Calculated properties

r²SCAN predicts that an O atom (neighbours Ga at 1.86 Å (which has 4 O), Ga at 1.93 Å (5 O), In at 2.20 Å (4 O); 3.37 Å from the defect) at an O vacancy (charge +1; the missing O was bonded to 2 In and 1 Ga; nearest metals In at 2.0 Å, In at 2.1 Å, Ga at 2.8 Å, Zn at 3.7 Å and Ga at 3.8 Å) in amorphous In-Ga-Zn-O (In:Ga:Zn = 2:1:1) (remark: a learned potential made the glass; this form is never the stable one in HSE06) has a net s spin on the atom (in its PAW sphere) of 0.005 electrons and a net p spin on the atom (in its PAW sphere) of 0.049 electrons. r²SCAN gives the H(i)–F(O) center in baddeleyite-type HfO2 (charge 0, on the O site with 3 Hf at 2.04 to 2.14 Å) (remark: such values missed their lab check) an initial-state O 1s binding-energy shift from the perfect crystal (one atom 2.4 Å from the defect's centre) of 0.21 eV, an initial-state O 1s binding-energy shift from the perfect crystal (one atom 2.6 Å from the defect's centre) of 0.03 eV, an initial-state O 1s binding-energy shift from the perfect crystal (one atom 2.7 Å from the defect's centre) of 0.12 eV, an initial-state O 1s binding-energy shift from the perfect crystal (one atom 2.9 Å from the defect's centre, the lower in value of 2 sorts there) of -0.24 eV, an initial-state O 1s binding-energy shift from the perfect crystal (one atom 2.9 Å from the defect's centre, the higher in value of 2 sorts there) of -0.04 eV and an initial-state O 1s binding-energy shift from the perfect crystal (one atom 3.0 Å from the defect's centre) of 0.13 eV. RPBE//rev-vdW-DF2 predicts that TaI2* + H* → TaI* + HI* on Si-terminated TaSi2(10-12) (remark: the surface itself rearranges) has an activation barrier from the separately adsorbed reactants of 0.96 eV. HSE predicts that V(In) in cubic In2O3 (charge -2, spin 1/2, on the In site with 6 O at a mean 2.19 Å, about C1 symmetry, nucleus: O with 4 In at 2.17 to 2.26 Å, 2.73 Å from the atom with the most spin) (remark: this charge is never the stable one) has an isotropic ¹⁷O hyperfine coupling a of -4.86 MHz, an axial ¹⁷O hyperfine coupling b (A∥ = a + 2b) of -8.82 MHz, a quadrupole coupling eQVzz/h of ¹⁷O of 2.01 MHz, a field-gradient asymmetry η of 0.74, a net spin on the atom (in its Voronoi cell) of 0.047 electrons and a net s spin on the atom (in its PAW sphere) of 0.001 electrons. r2SCAN+rVV10 gives the etch step (*O)2SiCl2 + Cl2(g) → (*O)SiCl3 + *OCl (Cl2 breaking the Si-O back bond) on α-quartz SiO2(0001) with 9.7 geminal silanols per nm² (1.44 nm² cell) a length of the new Si-Cl bond in the product of 2.14 Å and a length of the new O-Cl bond in the product of 1.68 Å. GGA-PBEsol gives atomic Rh adsorbed on the Al/Rh-terminated (211) facet of RhAl (structure type CsCl) (ideal cut) (remark: the same calculation in r2SCAN missed its lab check on pure metals' adatoms; a lower path may exist; this ideal face wouldn't be stable in equilibrium) a migration barrier (across [01-1]) of 2.23 eV and an activation energy of diffusion, formation plus migration (across [01-1], stoichiometric crystal at 300 °C) of 3.45 eV. LDA predicts that wurtzite AlN with Ca on 4.17% of the cation sites and Si on 4.17% of the cation sites (stress-free, one quasi-random Al44Ca2Si2N48 cell, single domain) (remark: the same calculation in r2SCAN+rVV10 missed its lab check) has a piezoelectric constant d33 of 6.4 pm/V, a piezoelectric constant d31 of -2.7 pm/V, a piezoelectric constant d15 of -3.6 pm/V and a piezoelectric constant d33,f of a clamped film (along c) of 4.64 pm/V. r²SCAN gives an O atom (bonded to 2 In and 1 Ga at 1.83 to 2.18 Å) in amorphous In-Ga-Zn-O (In:Ga:Zn = 4:2:3) (defect-free, quenched sample 2) (remark: such values missed their lab check; a learned potential made the glass; the sign means little, as η is near 1) a quadrupole coupling C_Q of ¹⁷O of -5.26 MHz and a field-gradient asymmetry η of 0.98. PBE0-D3(BJ)//ωB97X-D3(BJ) gives the dissociative (e,2e) ionization of gas-phase IrI(CO)2 to CO⁺ and neutral IrI(CO) (remark: not checked against measurements; includes a large, rough spin-orbit shift; a ground state's spin is unsure) a thermochemical threshold energy at 0 K of 16.63 eV. r²SCAN predicts that an O atom (bonded to 1 In and 2 Ga at 1.81 to 2.09 Å) in amorphous In-Ga-Zn oxide (In:Ga:Zn = 2:3:1) (defect-free, quenched sample 2) (remark: such values missed their lab check; a learned potential made the glass) has a quadrupole coupling C_Q of ¹⁷O of 6.44 MHz and a field-gradient asymmetry η of 0.27. PBEsol on rescaled r2SCAN geometries gives a free-standing 0.61 nm diameter [001] nanowire of Al3Ti (space group I4/mmm) (D022 structure, 16 atoms per repeat, as Al12Ti4) (remark: this method missed its lab check on elements' work functions; partly reconstructed from the ideal cut) a work function of 4.25 eV. HISS + transition-state theory with r2SCAN prefactors predicts that a-In-Zn-O (In:Zn = 1:5) containing an H_i defect (150-atom sample no. 1) (remark: a learned potential made the glass; the activation energy is too high, to judge by measurements) has an activation energy of the defect's diffusivity (charge +1, 100 to 400 °C) of 1.41 eV and a log10 of the diffusivity's Arrhenius prefactor in cm²/s (charge +1, 100 to 400 °C) of -0.8. PBEsol on rescaled r2SCAN geometries (VASP) gives P-site Sn at the (111) ISF in AlP (space group F-43m) (charge -1) (remark: not checked against measurements; uncertain by about 0.005 eV from the potential step across the fault) a segregation energy (on the site nearest the fault plane, negative if bound, from the side of the polar fault on which the guest's energy is lower) of -0.016 eV and a segregation energy (on the lowest site near the fault, negative if bound, from the side of the polar fault on which the guest's energy is lower) of -0.018 eV. transition-state theory on rev-vdW-DF2//r2SCAN+rVV10 gives the reaction Cl* + PH2(tBu) → PH(tBu)* + HCl (PH2(tBu) = (tert-butyl)phosphine) on Cl/Si(100)-(2×1) at one Cl per dimer atom (1.18 nm² cell, gas at 10 Pa) (remark: this method missed its lab check on sticking probabilities; a higher saddle may lie on the way; the saddle may be that of another motion) a Arrhenius activation energy of the reaction from the adsorbed state (250 °C) of 1.04 eV, a log10 of the rate constant of the reaction from the adsorbed state in s⁻¹ (250 °C) of 0.3, a log10 of the reverse rate constant in s⁻¹ (250 °C) of 6.2 and a log10 of the reaction probability per collision (250 °C) of -14.1. ωB97M-V/C-PCM//B3LYP-D4 predicts that the aqueous cleavage of the Si-O bond of Si(CH2NH2)(OH)2-OSiH3 (a cluster model of a low-k film or a silane's monolayer) by HF with H3O⁺ (3 further explicit waters, etchant at 1 mol/L, its parts already together, associative path) (remark: this method missed its lab check; the change with temperature is unreliable) has a log10 of the Eyring rate per bond in s⁻¹ (80 °C, 1 mol/L of preassociated etchant) of 8.9. binary-encounter-Bethe (BEB) theory on Hartree-Fock orbitals with an ωB97M-V threshold predicts that gaseous EtCpH (name: 1-ethylcyclopentadiene) (remark: not checked against measurements) has a total electron-impact ionization cross section at 70 eV of 16.4 Å², a total electron-impact ionization cross section at 100 eV of 16.0 Å², a total electron-impact ionization cross section at 200 eV of 12.6 Å², a total electron-impact ionization cross section at 500 eV of 7.38 Å² and a total electron-impact ionization cross section at 1000 eV of 4.46 Å². RPBE//rev-vdW-DF2 predicts that the reaction 2 NiCp2(g) + 1/2 Si2Cl6(g) + 7/2 H2(g) → Ni2Si(s) + 4 CpH(g) + 3 HCl(g) (remark: this method missed its lab check, putting depositions too far uphill) has an electronic reaction energy of -1.45 eV, a reaction free energy with each gas at 1 bar (200 °C) of -2.16 eV, a reaction free energy with each gas at 1 bar (300 °C) of -2.36 eV and a reaction free energy with each gas at 1 bar (400 °C) of -2.55 eV. r2SCAN-D4//PBE0-D3(BJ) predicts that the gas-phase reaction SiMe(NMe2)3 + HF → SiF(NMe2)3 + CH4 (remark: not checked against measurements; the barrier from the reactants' complex may be much higher) has an activation enthalpy at 298 K (one step, from separated reactants) of 126.9 kJ/mol. r²SCAN gives InGaZnO4:Al (R3m, 25% substitution on the Zn site, [Al] = 3.1×10²¹ cm⁻³) (crystal with Ga and Zn in separate layers, periodic array of neutral dopants, at the undoped r2SCAN lattice, no spin-orbit coupling) (remark: not checked against measurements) a shift of the conduction band edge on doping (aligned at the host's cores) of -0.097 eV, a spectral weight kept by the conduction band edge of 99 % and a share of the conduction band edge on Al of 1.5 %. rev-vdW-DF2 gives the decomposition of HCOOH* to HCOO* + H* on the (0001) surface of ruthenium precovered with ethylbenzene at 1.3 molecules per square nanometer (1.59 nm² cell, PhEt: ethylbenzene) (remark: not checked against measurements) a reaction energy (each species adsorbed separately) of -1.24 eV. ωB97M-V/SMD//B3LYP-D4 gives the aqueous cleavage of the In-N bond of In(OH)2(H2O)-NHIn(OH)2(H2O) (a cluster model of InN) by HCl (3 further explicit waters, etchant at 1 mol/L, its parts already together, a path on which the metal first binds the new group) (remark: this method missed its lab check; includes the metal's uptake of water; the metal may hold too few waters; forms with a further bridge, which can be much lower, were left out) an electronic energy of the reactant complex relative to the separated reactants of -155.3 kJ/mol, an electronic energy of the intermediate relative to the separated reactants (with the bond whole and a new group other than water on the metal) of -176.3 kJ/mol, an electronic energy of the second transition state relative to the separated reactants (In-N breaks) of -111.6 kJ/mol and an electronic energy of the product complex relative to the separated reactants of -170.8 kJ/mol. RPBE gives Si at the Σ13 (431)[-111] symmetric tilt grain boundary in bcc Mo (0.99 solute atoms per nm²) (remark: the same calculation in r2SCAN missed its lab check) a segregation energy from its most stable site in bulk Mo (negative if bound) (most stable site) of -0.70 eV. transition-state theory on r2SCAN+rVV10 gives the reaction [C4H9S]* + Ru(EtCp)2 → EtCp* + [C4H9S]Ru(EtCp) (Ru(EtCp)2 = bis(ethylcyclopentadienyl)ruthenium) at a full inhibitor layer of butanethiol (bound by BuSH → C4H9S* + ½ H2; 6.1 per nm²), less one molecule per cell, on clean Co(0001) (1.47 nm² cell, gas at 10 Pa) (remark: not checked against measurements; a structure isn't fully relaxed; an inhibitor lifts off the surface, over an unknown barrier; from a constrained structure, not a true saddle; with estimated vibrations) a log10 of the prefactor of the reaction from the adsorbed state in s⁻¹ (250 °C) of 13.1 and a log10 of the rate constant of the reaction from the adsorbed state in s⁻¹ (250 °C) of -22.3. LDA predicts that the AbA-CaC-AbA polytype of 3-layer WS2 (sites lettered from the bottom, anions in capitals, in an applied vertical field D/ε0, positive upward, atoms held fixed) (remark: not checked against measurements) has an out-of-plane electronic polarizability per area over ε0 (slope of the potential step against the field) of 15.53 Å.